Q: What does r2SCAN+rVV10 give for the reaction O-H* + HfCp2Cl2 → O-Hf(C5H5)2Cl* + HCl (HfCp2Cl2 = dichlorobis(cyclopentadienyl)hafnium) on amorphous RuO$_2$ film on Ru(0001) bearing 3.8 OH/nm² (model of the native oxide on Ru) (A = 1.57 nm² per cell) (remark: this method missed its lab check on barriers; a lower path may exist; includes a rearrangement of the surface; one patch of a glass that a learned potential made)?
A: The activation energy from the adsorbed state is 0.78 eV.

Task: estimate the rev-vdW-DF2//r2SCAN+rVV10 result for the reaction HfCp(OMe)3 → C8H13HfO3* + H* (by C-H scission; HfCp(OMe)3 = (cyclopentadienyl)trimethoxohafnium) at a full inhibitor layer of butanethiol (bound by BuSH → C4H9S* + ½ H2; 6.1 per nm²), less one molecule per cell, on clean tungsten (110) surface (A = 1.48 nm² per cell) (remark: not checked against measurements; the inhibitors move aside, over an unknown barrier; the reference layer relaxed to a lower form).
Answer: ΔE$_r$ for forming the adsorbed products from the non-interacting reactants 0.82 eV

Task: estimate the ωB97M-V//r2SCAN+rVV10 result for the reaction Ru(tmm)(CO)3 → RuC7H6O3* (in which its C bonds to the surface's O; Ru(tmm)(CO)3 = tricarbonyl(trimethylenemethane)ruthenium) on bare a-HfO$_2$ (A = 1.19 nm² per cell) (remark: r2SCAN+rVV10 missed its lab check on barriers; one patch of a glass that a learned potential made).
Answer: apparent activation energy relative to the separated reactants -0.78 eV

Task: estimate the RPBE//r2SCAN+rVV10 result for the reaction MoF6 → MoF5* + F* on clean iridium (111) surface (A = 1.02 nm² per cell) (remark: r2SCAN+rVV10 missed its lab check on barriers; a higher saddle may lie on the way; the adsorbed molecule has a nearly broken bond; the saddle may be that of another motion).
Answer: activation energy from the adsorbed state 0.17 eV

Q: What does transition-state theory on r2SCAN+rVV10 give for the reaction [C5HF6O2]* + Ru(tmm)(CO)3 → [C5HF6O2]Ru(tmm)(CO)2* + CO (Ru(tmm)(CO)3 = tricarbonyl(trimethylenemethane)ruthenium) at a full inhibitor layer of hexafluoroacetylacetone (enol) (bound by Hhfac → C5HO2F6* + ½ H2; 2.7 per nm²) on clean copper (111) surface (supercell area 1.48 nm², p$_{gas}$ = 10 Pa) (remark: not checked against measurements; the separated products may be too high; with estimated vibrations)?
A: The Arrhenius activation energy for desorption of the gaseous product at 250 °C is 0.19 eV, the log10(A$_{des}$ / s⁻¹) for the gaseous product at 250 °C is 14.5 and the common logarithm of k$_{des}$ in s⁻¹ for the volatile product at 250 °C is 12.6.

Task: estimate the optB88-vdW//r2SCAN+rVV10 result for the reaction [C2H6N]* + RuCpEt(CO)2 → [C2H6N]Ru(C5H5)Et(CO)* + CO (RuCpEt(CO)2 = dicarbonyl(cyclopentadienyl)(ethyl)ruthenium) at a full inhibitor layer of bis(dimethylamino)dimethylsilane (bound by SiMe2(NMe2)2 → SiC4H12N* + C2H6N*; 1.1 per nm²), less one molecule per cell, on bare TiN(100) (1.78 nm² cell) (remark: not checked against measurements; an unconfirmed saddle).
Answer: apparent activation energy relative to the separated reactants 1.19 eV and activation energy from the adsorbed state 2.27 eV

Q: What does transition-state theory on rev-vdW-DF2//r2SCAN+rVV10 give for the reaction Ru(tmm)(CO)3 → C7H5O3Ru* + H* (by C-H scission, on the surface's metal atoms; Ru(tmm)(CO)3 = tricarbonyl(trimethylenemethane)ruthenium) at a full inhibitor layer of (dimethylamino)trimethylsilane (bound by SiMe3(NMe2) → SiC3H9* + C2H6N*; 1.1 per nm²) on O-precovered Ru(0001) (θ = 0.25 ML, hcp hollows, 2×2 structure) (supercell area 1.76 nm², p$_{gas}$ = 10 Pa) (remark: not checked against measurements; assumes that the H is carried off; no path to this product was searched; the inhibitors move aside, over an unknown barrier; with estimated vibrations)?
A: The log₁₀ of the net reaction rate per surface site (s⁻¹) at 150 °C, side reactions ignored is 4.2, the log₁₀ of the net reaction rate per surface site (s⁻¹) at 250 °C, side reactions ignored is 4.2 and the log₁₀ of the net reaction rate per surface site (s⁻¹) at 350 °C, side reactions ignored is 4.1.

Q: What does optB88-vdW//r2SCAN+rVV10 give for the reaction O-[C3H9Si]* + Cu(dmap)2 → O-Cu(dmap)* + [C3H9Si]dmap (Cu(dmap)2 = bis(1-dimethylamino-2-propoxo)copper) at a full inhibitor layer of (dimethylamino)trimethylsilane (bound by SiMe3(NMe2) + H* → SiC3H9* + C2H7N; 0.7 per nm²) on methylated a-SiO$_2$ slab modeling SiOCH, bearing 2.8 Si-CH$_3$ groups and 1.4 OH groups per nm² (A = 1.45 nm² per cell) (remark: not checked against measurements; one patch of a glass that a learned potential made; the slab may have a lower form)?
A: The apparent activation energy relative to the separated reactants is 0.35 eV, the activation energy from the adsorbed state is 1.56 eV, the ΔE$_r$ for forming the adsorbed products from the non-interacting reactants is -0.43 eV and the ΔE$_{rxn}$ (separated reactants → separated products) is 0.42 eV.

Task: estimate the transition-state theory on r2SCAN+rVV10 result for the reaction O-H* + SiMe2(NMe2)2 → O-SiMe2(NMe2)* + HNMe2 (SiMe2(NMe2)2 = bis(dimethylamino)dimethylsilane) on wurtzite CoO(0001) with 5.7 bridging OH per nm² (a model of cobalt's native oxide) (1.40 nm² cell, gas at 10 Pa) (remark: not checked against measurements; with estimated vibrations).
Answer: Arrhenius activation energy for desorption of the gaseous product at 250 °C 0.38 eV, log10(A$_{des}$ / s⁻¹) for the gaseous product at 250 °C 16.3 and common logarithm of k$_{des}$ in s⁻¹ for the volatile product at 250 °C 12.7

Q: What does rev-vdW-DF2//r2SCAN+rVV10 give for the reaction C2H3O2* + H2O → AcOH + OH* at a full inhibitor layer of acetic acid (bound by AcOH → C2H3O2* + ½ H2; 7.2 per nm²) on clean platinum (111) surface (A = 1.67 nm² per cell) (remark: r2SCAN+rVV10 missed its lab check on layers' densities and losses)?
A: The ΔE$_r$ for forming the adsorbed products from the non-interacting reactants is -0.27 eV, the ΔE$_{rxn}$ (separated reactants → separated products) is 0.76 eV and the product desorption energy is 1.03 eV.

Task: estimate the ωB97M-V//r2SCAN+rVV10 result for the reaction HfCl4 → HfCl3* + Cl* at a full inhibitor layer of aniline (bound by aniline → aniline*; 0.9 per nm²) on amorphous Al$_2$O$_3$ slab terminated by 7.2 F per nm² (A = 1.11 nm² per cell) (remark: not checked against measurements; in the adsorbed product the ligand only bridges to the surface; one patch of a glass that a learned potential made; the slab has a lower form).
Answer: ΔE$_r$ for forming the adsorbed products from the non-interacting reactants -1.51 eV

Q: What does r2SCAN+rVV10 give for the reaction N-H* + Hf(NMe2)4 → N-Hf(NMe2)3* + HNMe2 (Hf(NMe2)4 = tetrakis(dimethylamido)hafnium) at a full inhibitor layer of 1,2-ethanedithiol (bound by ethanedithiol + NH2* → C2H5S2* + NH3; 3.4 per nm²), less one molecule per cell, on a-Si$_3$N$_4$ slab terminated by NH$_2$ (4.3 nm⁻²) and NH (4.3 nm⁻²) (A = 1.16 nm² per cell) (remark: one patch of a glass that a learned potential made; the reference layer relaxed to a lower form; the slab has a lower form)?
A: The QTAIM charge of the reacting Hf atom at the transition state is 2.49 e.